Experimentally, CaSiO3 (perovskite, Pm-3m) at ambient pressure has a density of 4.25 g/cm³.
Q: What does hybrid DFT (HSE06) give for cubic calcium metasilicate perovskite [No. 221] (at 3 GPa)?
A: The a is 3.556 angstrom, the crystallographic density Dx is 4.291 g/cm³, the nearest-neighbor distance averaged over all atoms is 1.925 angstrom, the shortest O–neighbor distance in the first coordination shell is 1.778 angstrom, the d_max from O to its first coordination shell is 1.778 angstrom and the volumetric change is -1.192 %.